[DFT (r2SCAN)] amorphous InGaZnO4 (a-InGaZnO4), Zn atom (with a share of the trapped electrons; neighbours O at 1.98, 2.01 and 2.08 Å; nearest metal In at 2.71 Å; 1.56 Å from the defect) at an O vacancy (charge 0; the missing O was bonded to 3 In and 1 Zn; nearest metals Zn at 1.6 Å, In at 2.0 Å, In at 2.3 Å, In at 2.5 Å and Zn at 3.0 Å) (remark: such values missed their lab check; a learned potential made the glass): ⁶⁷Zn NMR quadrupolar coupling parameter C_Q = -13.0 MHz, asymmetry parameter of the nuclear quadrupole interaction = 0.67
[HSE06 on r2SCAN geometries] amorphous Ga2O3, O atom (bonded to 3 Ga; 2.79 Å from the defect) (the lower in coupling of 2 such) at interstitial H (charge -1; as H on metal; nearest metals Ga at 1.5 Å, Ga at 2.3 Å, Ga at 3.0 Å, Ga at 3.4 Å and Ga at 3.5 Å) (remark: such values missed their lab check; a learned potential made the glass; usually not the lowest form at this charge; includes a lasting rearrangement of the glass): electric quadrupole coupling constant C_Q of the O-17 nucleus = 5.12 MHz
[r2SCAN+rVV10] NH2- and H-passivated Si(100)-2×1 (one of each per dimer, NH2 lining one side of the row and H the other), Mg atom (bonded to 7 C, and to 2 N of the surface) of intact adsorbed MgCp2, adsorbed at a surface density of 0.85 × 10¹⁴ per cm² (remark: partly dissociated, with a bond stretched by over 18%): shortest Mg–C bond length = 2.38 Å, max. Mg-C bond distance = 2.48 Å, d_min(Mg_ads–N_surf) = 2.25 Å, d_max(Mg–N) to the surface = 2.26 Å, z − z(top heavy atom of the adsorbate-free surface) = 1.5 Å
[RPA+rSE@PBEsol//r2SCAN+rVV10] SiCl4 on mono-H-terminated Ge(100)-(2×1), both dimer atoms carrying one H each, molecularly adsorbed at 0.78 per nm² (remark: not checked against measurements): adsorption energy (negative if bound) = -0.37 eV